LaHfP2 (No. 166) by r²SCAN-L -> volume 21.9 Å³/atom
Hf2MoSi2 (No. 12) by DFT-PBEsol -> volume 16.7 Å³/atom
FeCo5Al4 (No. 123), pressurized to 20 GPa by DFT-PBEsol -> volume 10.3 Å³/atom
In6TeSe2S3 (No. 156) by optPBE-vdW -> volume 30.6 Å³/atom